DFT results

Mo₃Si (Pm3̄n), Cr₃Si-type, uniaxial tension along [110], other stress components relaxed | r2SCAN meta-GGA | elastic modulus E in the small-strain limit 334 GPa